Simulation summary

Ba3GeO4 [Pm-3m]; DFT (PBEsol); elastic constant C44: 33.77 GPa
Ca3Ag3P2As [P-6, No. 174]; DFT (PBE) (remark: doubtful); elastic constant C44: 40.59 GPa; polycrystalline Poisson's ratio ν (Hill average): 0.250; longitudinal sound speed in the polycrystalline material: 4.772 km s⁻¹; transverse acoustic velocity v_T in polycrystalline form: 2.755 km s⁻¹; Debye temperature from elastic constants: 331.5 K
CdHgZnSe3 [P3m1, No. 156]; Stillinger-Weber (force field); elastic constant C44: 19.47 GPa; polycrystalline Poisson's ratio ν (Hill average): 0.311; longitudinal sound speed in the polycrystalline material: 3.708 km s⁻¹; transverse acoustic velocity v_T in polycrystalline form: 1.943 km s⁻¹; Debye temperature from elastic constants: 218.3 K
AsFeNi2O6 [R3, No. 146]; MACE-MPA-0 (machine-learned potential); elastic constant C44: 84.29 GPa
PdMnSi [P-62m, No. 189]; PET-OMat-S (machine-learned potential); elastic constant C44: 76.56 GPa; polycrystalline Poisson's ratio ν (Hill average): 0.344; longitudinal sound speed in the polycrystalline material: 5.169 km s⁻¹; transverse acoustic velocity v_T in polycrystalline form: 2.519 km s⁻¹; Debye temperature from elastic constants: 353.3 K
HgZn3S4 [P3m1]; Stillinger-Weber (force field); elastic constant C44: 21.17 GPa
BiSbTe3 [R3m, No. 160]; PBE+D3(BJ); elastic constant C44: 36.89 GPa
Ag6Al5GaO12 [P-31m, No. 162]; MACE-MPA-0 (machine-learned potential); elastic constant C44: 30.89 GPa
CuCo2Ni [P-6m2, No. 187]; PET-OMat-S (machine-learned potential); elastic constant C44: 58.94 GPa; polycrystalline Poisson's ratio ν (Hill average): 0.322; longitudinal sound speed in the polycrystalline material: 5.641 km s⁻¹; transverse acoustic velocity v_T in polycrystalline form: 2.889 km s⁻¹; Debye temperature from elastic constants: 432.2 K
Pt4AgCuIn2 [P4/mmm, No. 123]; MACE-MPA-0 (machine-learned potential); elastic constant C44: 62.53 GPa
Th2Ag [I4/mcm, No. 140]; PET-OMat-S (machine-learned potential); elastic constant C44: 23.69 GPa; polycrystalline Poisson's ratio ν (Hill average): 0.384; longitudinal sound speed in the polycrystalline material: 2.907 km s⁻¹; transverse acoustic velocity v_T in polycrystalline form: 1.262 km s⁻¹; Debye temperature from elastic constants: 139.3 K
PdAl [Pm-3m, No. 221], with the lattice vectors of PdCu; DFT (PBEsol); elastic constant C44: 120.5 GPa; polycrystalline Poisson's ratio ν (Hill average): 0.363; longitudinal sound speed in the polycrystalline material: 6.326 km s⁻¹; transverse acoustic velocity v_T in polycrystalline form: 2.932 km s⁻¹; Debye temperature from elastic constants: 417.3 K
TiSiC2 [R3m, No. 160]; PET-OMAD-S (machine-learned potential); elastic constant C44: 35.50 GPa
BiScH6 [Fm-3m, No. 225]; DFT (PBEsol); elastic constant C44: 3.54 GPa
ZnSiSe3 [R3c, No. 161], with the lattice vectors of ZnSiS3; MACE-MPA-0 (machine-learned potential); elastic constant C44: 15.18 GPa
LiScS2 [R-3m, No. 166]; PET-OMat-S (machine-learned potential); elastic constant C44: 24.31 GPa; polycrystalline Poisson's ratio ν (Hill average): 0.238; longitudinal sound speed in the polycrystalline material: 6.125 km s⁻¹; transverse acoustic velocity v_T in polycrystalline form: 3.593 km s⁻¹; Debye temperature from elastic constants: 452.5 K